DFT results

Formula & System & Method & Remark & Energy relative to the most stable structure found for this film [meV per cation] \\
\hline
freestanding HfO$_{2}$ membrane with (011) faces and 8 cation layers, derived from the polar oIII polymorph (Pca2_1) & polarization along c, NH$_{3}$ adsorbed on both sides, 3 per side per 37 Å² surface cell & r²SCAN+rVV10 & not checked against measurements; includes the effect of the field from its faces' net charge; it may have no barrier to the lower form; only metastable & 3 \\